According to HISS+SOC, a 2D form of orthorhombic ordered W0.5Mo0.5S1.5Se0.5 (space group Pmc21) (3-layer-thick film) has a computed minimum direct band gap of 1.272 eV.
According to r2SCAN+D4, the (100) facet of orthorhombic BiSrLi (space group Pnma) (slab thickness = 8.1 Å) has an EA of 3.16 eV.